{"compound": "CoZn2MnSe4", "space_group": "No. 111", "system": "+0.75% [001] uniaxial strain", "method": "PBEsol", "remark": "doubtful", "atomic volume [Å3/atom]": 21}
{"compound": "Pd2LuGe2", "space_group": "No. 139", "method": "PBEsol", "atomic volume [Å3/atom]": 17}
{"compound": "Bi2Au3La3SbH3", "space_group": "No. 146", "method": "HSE06", "atomic volume [Å3/atom]": 22}
{"compound": "chalcopyrite CuBS2", "system": "+0.75% (100) biaxial strain", "method": "r2SCAN", "atomic volume [Å3/atom]": 14}